the gas-phase dissociative electron attachment e⁻ + 1-C6H12 → nPr + allyl⁻ (parent molecule: 1-hexene, allyl: allyl radical) was studied in CCSD(T)//ωB97X-D3(BJ) (remark: not checked against measurements), where its thermodynamic energy threshold E$_{thr}$ at 0 K equals 2.69 eV.
Within r2SCAN + a Boltzmann size-effect model, Heusler LiAg2In (Fm-3m) (averaged over orientations, single crystal with fully diffuse surfaces) (remark: not checked against measurements; its bulk resistivity comes from a calculation that missed its lab check) is found to have a thin-film resistivity at 295 K and 5 nm thickness of 16.1 micro-ohm cm, a thin-film resistivity at 295 K and 10 nm thickness of 11.9 micro-ohm cm, a thin-film resistivity at 295 K and 20 nm thickness of 9.56 micro-ohm cm and a thin-film resistivity at 295 K and 50 nm thickness of 8.17 micro-ohm cm.
Within DFT-PBEsol, Be on Al's site in alpha-Al2O3 (R-3c) (charge +3, Be relaxed off the site) is found to have an on-site force constant of Be along the softest direction of 12.1 eV/Å², a Be self-force constant in the principal direction of intermediate stiffness of 15.2 eV/Å² and a Be self-force constant along the stiffest principal axis of 25.6 eV/Å².
Within r2SCAN+rVV10, a free-standing (011) slab of polar orthorhombic (Pca21) HfO$_{2}$ with 8 cation layers (polar axis c, with 1 × (3 O replaced by 2 N) on each face per 37 Å² cell) (remark: not checked against measurements) is found to have a mean bond length in cation plane 1 from the P+ surface of 2.066 angstrom, a mean bond length in cation plane 2 from the P+ surface of 2.158 angstrom, a mean bond length in cation plane 3 from the P+ surface of 2.137 angstrom, a mean bond length in cation plane 4 from the P+ surface of 2.116 angstrom, a mean bond length in cation plane 5 from the P+ surface of 2.118 angstrom and a mean bond length in cation plane 6 from the P+ surface of 2.136 angstrom.
amorphous InGaZnO$_{4}$ bearing 6.9 OH per nm², with adsorbed MoO$_{2}$Cl$_{2}$ (coverage 0.86 per nm², intact) was studied in rev-vdW-DF2//r2SCAN+rVV10 (remark: not checked against measurements; partly dissociated, with a bond stretched by over 18%; one small patch, and a learned potential made the glass; the surface is metastable, as it has a lower form; at best metastable, as a reacted form is lower in r2SCAN+rVV10; a bond of the surface opens), where its adsorption energy E$_{ads}$ (negative = exothermic) equals -1.36 eV.
Within DFT-HSE06, wurtzite AlN with Mg on 25% of the cation sites and W on 8.33% of the cation sites (stress-free, one quasi-random Al32Mg12W4N48 cell) is found to have an ε$_{⊥}$^S (static, E ⊥ c) of 9.26 and a clamped static relative permittivity along the c axis of 11.38.
Within RPBE, Sn on the Al site (Sn$_\text{Al}$) in tetragonal Al$_{2}$Cu (No. 140) (remark: not checked against measurements) is found to have a defect formation energy relative to the lowest-energy Sn site at the Cu-rich limit where a native defect becomes spontaneous of 0.00 eV, a defect formation energy relative to the lowest-energy Sn site at the Al-rich limit where a native defect becomes spontaneous of 0.00 eV and a formation energy relative to the most stable Sn site, at the midpoint of the chemical potential range of 0.00 eV.
Vacancy-assisted Cu migration in hexagonal NbB$_{2}$ (No. 191) (on Nb's site, paired with a vacancy of Nb) was studied in HSE06 on r2SCAN geometries (remark: not checked against measurements; a hybrid on so coarse a k-mesh is unreliable in a metal; activation energies built on it missed their lab check), where its migration barrier within the (001) plane equals 5.26 eV and its peak energy of the highest impurity–vacancy exchange step, measured from the most strongly bound impurity–vacancy pair equals 5.26 eV.
the polar Pca2₁ phase of ZrO$_{2}$ with 3.12 cat.% Sc and Cl on 1.56% of anion sites (stress-free, one quasi-random Zr31ScO63Cl cell) was studied in r2SCAN+rVV10, where its one third of the trace of the static dielectric tensor at fixed strain equals 25.3, its ε$_{aa}$(0) at fixed strain, a being the long axis equals 21.7, its b-axis static k value at fixed strain equals 26.8 and its ε$_{cc}$(0) at fixed strain, c being the polar axis equals 27.4.
Within DFT-r2SCAN, S on the O site (S$_\text{O}$) in monoclinic ZrO$_{2}$ (on the O site with 3 Zr neighbours at a mean 2.09 Å, net spin 0 μB at charge +6 and 1 μB at charge +5, in a metastable form at charge +6) (remark: it has rearranged away from the named sites; one charge is never the lowest (negative U); an unsure charge correction; one vibration describes it poorly; the host also self-traps holes; such barriers missed their lab check, and real ones can be far lower) is found to have a height of the crossing point above the initial-state minimum in the configuration coordinate diagram, hole capture at q = +5 of 1.02 eV.
ZrO$_{2}$:Ca (Pca2₁, 3.12% cation-site substitution, 1.56% of O sites vacant for charge balance) (stress-free, one quasi-random Zr31CaO63 cell, single domain, axis 1 the long one and 3 along the polarization as counted from fluorite) was studied in r2SCAN+rVV10 (remark: not checked against measurements), where its stiffness tensor element c$_{44}$ equals 83 GPa, its stiffness tensor element c$_{55}$ equals 81 GPa and its stiffness tensor element c$_{66}$ equals 114 GPa.
B on Ga's site next to Zn on Ga's site in wurtzite GaN (P63mc) (charge -1, C1 symmetry, local vibrational mode: the 4th highest of 8, mostly of atoms other than the defect's B, in a phonon gap) was studied in DFT-r2SCAN (remark: its lab check passed, but had no case like this), where its harmonic vibrational frequency shift on substituting ¹⁰B for the defect's ¹¹B equals 0.5 1/cm.
the gas-phase reaction GaH3(NHMe2) → GaH3 + HNMe2 was studied in ωB97M(2)//PBE0-D3(BJ) (remark: this method missed its lab check), where its DH_298 (bond dissociation enthalpy) equals 107.6 kJ mol⁻¹.
gaseous BCl2(OiPr) (name: dichloro(isopropoxy)borane) was studied in binary-encounter-Bethe (BEB) theory on Hartree-Fock orbitals with an ωB97M-V threshold (remark: not checked against measurements), where its total electron-impact ionization cross section at 100 eV equals 15.9 Å², its total electron-impact ionization cross section at 200 eV equals 12.8 Å², its total electron-impact ionization cross section at 500 eV equals 7.53 Å² and its total electron-impact ionization cross section at 1000 eV equals 4.57 Å².
The reaction Ru(EtCp)2 → C14H17Ru* + H* (by C-H scission; Ru(EtCp)2 = bis(ethylcyclopentadienyl)ruthenium) at a full inhibitor layer of butanal (bound by butanal → C4H7O* + ½ H2; 5.9 per nm²) on bare Mo(110) surface (1.54 nm² cell) was studied in optB88-vdW//r2SCAN+rVV10 (remark: not checked against measurements; the inhibitors move aside, over an unknown barrier), where its E(adsorbed products) − E(separated reactants) equals 1.86 eV.
an anatase TiO$_{2}$ supercell of 8 formula units with 2 Ti replaced by Al and 1 O vacancy (lowest arrangement found, (001) film at 0% biaxial strain, space group P-1, the ideal anatase cell's axes a ≤ b, single domain at 0 K and fixed strain) was studied in DFT-PBEsol (remark: the same calculation in r2SCAN+rVV10 missed its lab check; the anatase cell is partly reconstructed), where its out-of-plane dielectric constant between fields of ±1 MV/cm equals 19.2, its induced out-of-plane polarisation at a field of 1 MV/cm equals 1.61 μC/cm² and its dielectric energy storage density under a field of 1 MV/cm perpendicular to the film equals 0.80 J/cm³.